Computed values

Tl2Pd3(P2O7)2 in Imma, No. 74
functional: r²SCAN
m*_DOS (electrons): 2.6 m0
effective density of states for electrons at T = 300 K: 1.1e+20 cm^-3
energy of the next conduction band above the lowest one: 0.09 eV
valence-band hole effective mass: 7.3 m0
valence-band density-of-states effective mass: 6.3 m0
effective DOS Nv (T = 300 K): 4e+20 cm^-3

LaCuSnS3 in Cmcm, No. 63
functional: r²SCAN
m*_DOS (electrons): 1.9 m0
effective density of states for electrons at T = 300 K: 6.6e+19 cm^-3
energy of the next conduction band above the lowest one: 0.07 eV
valence-band hole effective mass: 1.1 m0
valence-band density-of-states effective mass: 1.1 m0
effective DOS Nv (T = 300 K): 2.8e+19 cm^-3